r2SCAN run on cubic IrAl (space group Pm-3m), S bound to the Ir vacancy, S next to 8 Al and 1 Ir, including the vacancy's formation, S taken from H2S with release of H2, removed Ir referred to the pure element (remark: not checked against measurements; the real crystal is probably full of vacancies, unlike this ideal one) finished: solution energy E_sol excluding zero-point energy = 4.09 eV, solution energy E_sol including zero-point energy = 4.00 eV
r²SCAN on r²SCAN+rVV10 geometries run on porous organosilica glass (SiCOH) with Me/Si = 2/3 (simulation cell: Si27C18O45H54), one He atom, at one cell's lowest site, centred 3.29 Å from the nearest atom of the undisturbed glass, closest contact He to O 3.29 Å (remark: not checked against measurements; the glass is a bond-switching model) finished: incorporation energy relative to the isolated gas species (negative if bound) = 0.00 eV
RPBE on r²SCAN geometries run on tetragonal moly disilicide (space group I4/mmm), Sn_Mo center (remark: not checked against measurements; may not be converged with the cell's size) finished: heat of solution of tin (references: bulk Sn and bulk Mo) = 5.89 eV
PBEsol on r²SCAN geometries run on tetragonal titanium trialuminide (space group I4/mmm), Zn_Ti center, rich limits set by the pure elements or spontaneous vacancies, ignoring other compounds (remark: not checked against measurements) finished: solution energy of Zn under Ti-rich conditions, relative to bulk Zn = 2.33 eV, solution energy of Zn under Al-rich conditions, relative to bulk Zn = 0.72 eV
PBEsol on rescaled r²SCAN geometries run on cubic elemental rhodium (space group Fm-3m), P bound to a monovacancy, P next to 12 Rh, including the vacancy's formation, P taken from PH3 with release of H2 (remark: not checked against measurements; it has a very soft mode at the vacancy, so its vibrations are rough) finished: solution energy E_sol with r²SCAN ZPE = -0.69 eV
r²SCAN+rVV10 run on H-containing amorphous SiOCN (11 at.% H, simulated as Si40O40N18C10H14), one H2O molecule, at one cell's lowest site, centred 1.89 Å from the nearest atom of the undisturbed glass, closest contact O to H 1.82 Å (remark: not checked against measurements; the glass is a bond-switching model; for the intact gas, which may also react with the glass) finished: incorporation energy relative to the isolated gas species (negative if bound) = -0.64 eV, solution-energy zero-point correction ΔE_ZPE = 0.08 eV
r2SCAN run on interstitially incorporated La in H-containing amorphous SiBCN (8% H), charge +1, Fermi level at mid-gap, mean over cells' lowest sites (remark: not checked against measurements; the glass is a bond-switching model; the guest binds to a flaw of the glass in some cells; the glass settled further in some cells) finished: solution energy relative to bulk La = -3.40 eV, incorporation energy relative to an isolated La atom = -7.33 eV
optB86b-vdW on r²SCAN geometries run on Ti5Si3 (space group P63/mcm), Cu on Ti's site, the lowest of the inequivalent sites, rich limits set by the pure elements or spontaneous vacancies, ignoring other compounds (remark: not checked against measurements) finished: solution energy of Cu under Ti-rich conditions, relative to bulk Cu = 1.68 eV, solution energy of Cu under Si-rich conditions, relative to bulk Cu = 0.44 eV
rev-vdW-DF2 on r²SCAN+rVV10 geometries run on amorphous SiBCN with 8% H (modelled as Si28B24N54C8H10), one H2 molecule, at one cell's lowest site, centred 2.39 Å from the nearest atom of the undisturbed glass, closest contact H to H 2.31 Å (remark: not checked against measurements; the glass is a bond-switching model; for the intact gas, which may also react with the glass) finished: incorporation energy relative to the isolated gas species (negative if bound) = -0.18 eV
RPBE on r²SCAN geometries run on single interstitial Al atom in a-Ti42C17N41, relaxed from the largest voids, mean over sites (remark: not checked against measurements; a learned potential made the glass) finished: solution energy relative to bulk Al = -0.57 eV
r²SCAN on r²SCAN+rVV10 geometries run on vitreous SiO2, one N2 molecule, at one cell's lowest site, centred 3.22 Å from the nearest atom of the undisturbed glass, closest contact N to O 3.15 Å (remark: not checked against measurements; a learned potential made the glass) finished: incorporation energy relative to the isolated gas species (negative if bound) = -0.10 eV
RPBE on rescaled r²SCAN geometries run on orthorhombic titanium disilicide (space group Fddd), He_i center, most stable site, He taken from He gas (remark: not checked against measurements) finished: solution energy E_sol excluding zero-point energy = 4.04 eV, solution energy E_sol with r²SCAN ZPE = 4.15 eV